[G0W0@r2SCAN] LiMgCdGaO4 [Pc]: calculated minimum direct gap minus fundamental gap from G0W0, excluding exciton binding = 0.03 eV
[G0W0@r2SCAN] Dy4O5S [P2/m] (remark: 4f levels left out): calculated minimum direct gap minus fundamental gap from G0W0, excluding exciton binding = 0.00 eV
[G0W0@r2SCAN] KTmZrSe4 [P2/c] (remark: 4f levels left out): calculated minimum direct gap minus fundamental gap from G0W0, excluding exciton binding = 0.00 eV
[G0W0@r2SCAN] NaGaO2 (sodium gallate) [Pnma]: calculated minimum direct gap minus fundamental gap from G0W0, excluding exciton binding = 0.01 eV
[G0W0@r2SCAN] Ga2S3 (gallium sesquisulfide) [I-42d]: calculated minimum direct gap minus fundamental gap from G0W0, excluding exciton binding = 0.00 eV
[G0W0@r2SCAN] T2-MgAl2C2 [P-3m1]: calculated minimum direct gap minus fundamental gap from G0W0, excluding exciton binding = 1.34 eV
[G0W0@r2SCAN] CaSnO3 [Pnma]: calculated minimum direct gap minus fundamental gap from G0W0, excluding exciton binding = 0.11 eV
[G0W0@r2SCAN] InAl2As3 [Cc]: calculated minimum direct gap minus fundamental gap from G0W0, excluding exciton binding = 0.00 eV
[G0W0@r2SCAN] Al4Sb3As [P-43m]: calculated minimum direct gap minus fundamental gap from G0W0, excluding exciton binding = 0.13 eV
[G0W0@r2SCAN] LaInTi2Sb2O12 [P2/c]: calculated minimum direct gap minus fundamental gap from G0W0, excluding exciton binding = 0.09 eV